Simulation summary

Task: estimate the r²SCAN+rVV10 result for C₂H₁₂Cl₄N₄O₂OsS₂ (P4̄).
Answer: modulus of rigidity (G) 8.5 GPa, Young's modulus 22.1 GPa, Poisson's ratio (μ) 0.31, D_calc 2.69 g/cm^3, bulk modulus 18.2 GPa and universal anisotropy index A^U 1.4

Task: estimate the r2SCAN result for Ca2CuGa3 (Cm).
Answer: enthalpy of formation -0.50 eV/atom

Q: What does r2SCAN give for intermetallic MoPt₅ (Cmmm)?
A: The ε′(633 nm) is -14 and the ε2 at 633 nm is 43.

Task: estimate the r²SCAN+U result for RbCr(CO3)2 (R-3).
Answer: electron effective mass in the ab plane 2.7 m_0

Task: estimate the r2SCAN result for MgIrCuAl (F-43m).
Answer: avg. Bader charge (Mg) 1.61 e, avg. Bader charge (Ir) -2.94 e, avg. Bader charge (Cu) -0.55 e and avg. Bader charge (Al) 1.87 e

Q: What does HSE06 give for α-Ge?
A: The theoretical energy band gap is 0.77 eV.

Q: What does r2SCAN give for FeCoP₆ (iron cobalt phosphide) (C2/m)?
A: The volume is 14.4 A^3/atom.

Task: estimate the r²SCAN+U shifted to the HSE06 gap result for RbMoO₅PCl (P4/nmm).
Answer: long-wavelength index of refraction 1.77, clamped-ion dielectric permittivity ε(∞) 3.12, index of refraction n for 589 nm light 1.81, long-wavelength refractive-index anisotropy 0.143, birefringence (λ = 589 nm) 0.155 and νd 24

Task: estimate the r2SCAN result for BaRhF₅ (barium rhodium fluoride) (P2₁2₁2₁).
Answer: B0 56 GPa

Task: estimate the r2SCAN result for HgPaF6 (Fm-3m).
Answer: Hg magnetic moment 0.34 Bohr magnetons and Pa magnetic moment 0.05 Bohr magnetons

Q: What does r2SCAN give for BaB2Se6 (Cmce)?
A: The mean Ba Bader volume is 29.6 Å³, the mean B Bader volume is 6.3 Å³ and the mean Se Bader volume is 31.5 Å³.

Q: What does HSE06 give for C₆H₁₂CuN₂O₈ (Fdd2)?
A: The theoretical lowest direct bandgap is 4.53 eV.

Task: estimate the r2SCAN result for CdCu₂SiTeS₃ (Cm).
Answer: C44 38.8 GPa, C55 38.0 GPa, C66 18.1 GPa, C15 0.4 GPa, C25 -1.0 GPa and C35 1.5 GPa

Q: What does r2SCAN give for intermetallic WMo₃ (Cmmm)?
A: The ε′(633 nm) is 4.0 and the ε2 at 633 nm is 31.

Task: estimate the r2SCAN result for Zr₄Rh₇Ge₆ (zirconium rhodium germanide) (Im3̄m).
Answer: B0 188 GPa

Task: estimate the r2SCAN result for LiCuBr2 (I-42d).
Answer: minimum copper–bromine bond distance d_min 2.46 angstrom and minimum lithium–bromine bond distance d_min 2.52 angstrom

Q: What does r2SCAN give for SnAg₂SiS₄ (Pmn2₁)?
A: The theoretical dE_g^dir/d ln V is 2.16 eV and the bulk modulus is 42.9 GPa.

Q: What does r2SCAN give for La3IrPd2Sn3 (P-62m)?
A: The volume-specific absorption cross-section σ_abs/V of a small sphere in H₂O (400–700 nm) is 12 μm²/μm³ and the volume-specific absorption cross-section σ_abs/V of a small sphere in H₂O (700–1350 nm) is 3.5 μm²/μm³.

Q: What does r2SCAN give for intermetallic YV₂Co₁₀ (Immm)?
A: The volume is 12.3 A^3/atom.

Task: estimate the r2SCAN result for intermetallic BaMg₂ZnIn (I4mm).
Answer: unscreened plasma energy of the conduction electrons 4.25 eV, minimum principal-axis bare plasma energy ħω_p,min 3.90 eV, lowest plasmon frequency 10.11 eV, −Re(ε)/Im(ε) at a wavelength of 633 nm 0.44, total solar absorptance of an opaque surface 38 % and visible light transmission (VLT) through a 10 nm film 29 %

Task: estimate the r2SCAN result for NaInF₄ (sodium indium fluoride) (P3₁).
Answer: effective mass of electrons 0.53 m_0

Q: What does r2SCAN give for Cr2VS4 (Pbam)?
A: The enthalpy of formation is -1.09 eV/atom.

Task: estimate the r²SCAN+U result for IrV₃O₉ (iridium vanadium oxide) (C2/c).
Answer: hole effective mass at 5° from the normal to the bc plane 1.1 m_0, b-axis hole effective mass 3.2 m_0 and effective mass of holes at 5° to the c-axis 9.5 m_0

Q: What does r2SCAN give for intermetallic Sr₃Au (P4/mmm)?
A: The volume is 40.4 A^3/atom.